Crystal  Space group  System  Method  Remark  ¹⁷O A_iso [MHz]  Electron–nuclear dipolar coupling constant T for ¹⁷O (A∥ = A_iso + 2T) [MHz]  ¹⁷O CQ [MHz]  EFG asymmetry (Vxx − Vyy)/Vzz  Voronoi spin population of the atom [electrons]  s contribution to the site's PAW-sphere spin magnetisation [electrons]
monoclinic hafnium oxide  P2_1/c, monoclinic  Ba-on-Hf substitution complexed with a W-on-Hf substitution, charge +1, spin 1/2, about C1 symmetry, nucleus: O with 3 Hf at 2.01 to 2.88 Å, 1 O at 2.03 Å and 1 Ba at 2.45 Å, 2.03 Å from the atom with the most spin  hybrid DFT (HSE06)  a lower, rearranged state exists  -66.9  -70.3  -5.84  0.37  0.413  0.011